## α-cristobalite SiO2(101) with 4.9 single silanols per nm², O atom (in Cl3H2HfO3Zr; bonded to H, Hf and Zr) of the adsorbed product of the step Hf-O-H* + ZrCl4 → Hf-O-ZrCl3* + HCl (earlier: HfCl4 binds at O-H and loses Cl as HCl, then H2O replaces the grafted group's Cl with OH, releasing HCl (three times)), coverage 0.61 per nm²
r2SCAN+rVV10 results
remark: the product may have lower forms
O–H bond length: 0.96 Å
O–Hf bond length: 2.07 Å
O–Zr bond length: 2.23 Å
z coordinate relative to the highest non-hydrogen atom of the slab without adsorbate: 2.4 Å